{"formula": "Cs2MnFe(CN)6", "sg": "Fm-3m", "xc": "r2SCAN shifted to the HSE06 gap", "static refractive index n(0)": 1.76, "electronic part of the relative permittivity (εel)": 3.08, "refractive index n (λ = 589 nm)": 1.79, "Abbe number (νd)": 34, "optical absorption edge at 1 μm⁻¹ (direct transitions only) [eV]": 5.27, "calculated absorption threshold measured from the band-gap energy [eV]": 0.42}
{"formula": "barium ytterbium molybdenum oxide BaYb2Mo4O16", "sg": "C2/c", "xc": "r²SCAN", "E_VBM − E_VBM(opposite spin) [eV]": 0.04, "E_CBM(opposite spin) − E_CBM [eV]": 2.77}
{"formula": "barium lead iridium oxide Ba2PbIrO6", "sg": "C2/m", "xc": "r²SCAN", "me* at 13° from a [m_0]": 0.84, "effective mass of electrons at an angle of 13° to the normal of the ab plane [m_0]": 1.0, "effective electron mass in the b direction [m_0]": 1.5}
{"formula": "Ba2OSe", "sg": "P4/nmm", "xc": "r2SCAN with spin–orbit coupling", "valence-band spin-splitting energy [meV]": 0.00, "k-linear spin-splitting coefficient of the valence band [eV Å]": 0.00, "conduction-electron spin splitting [meV]": 0.00, "conduction band spin splitting parameter αc [eV Å]": 0.00}
{"formula": "alpha-HIO3", "xc": "r2SCAN+rVV10", "hole eff. mass (b direction) [m_0]": 2.1, "a-axis hole effective mass [m_0]": 3.2, "c-axis hole mass mh,c [m_0]": 5.9}
{"formula": "yttrium palladium copper germanide YPdCuGe2", "sg": "I-4m2", "xc": "r²SCAN", "number of electrons in occupied 4s states per Ge atom": 1.4, "mean energy of the filled germanium 4s states measured from the Fermi level [eV]": -9.31, "number of electrons in occupied 4p states per Ge atom": 3.1, "mean energy of the filled germanium 4p states measured from the Fermi level [eV]": -3.49}
{"formula": "calcium copper chloride CaCuCl4", "sg": "P2_1/c", "xc": "r2SCAN+U+rVV10", "E_VBM − E_VBM(opposite spin) [eV]": 0.12, "E_CBM(opposite spin) − E_CBM [eV]": 3.53}
{"formula": "lithium neodymium germanide Li2Nd2Ge3", "sg": "Cmcm", "xc": "r²SCAN", "real relative permittivity (n² − k²) at 633 nm": 11, "imaginary part of the dielectric function at 633 nm": 19}